{"formula": "RuPdNi2Si8", "sg": "P4/mmm, No. 123", "xc": "PET-OMat-S (machine-learned potential)", "lowest q = 0 optical phonon frequency ν_opt (minus sign if imaginary) [1/cm]": 111.3}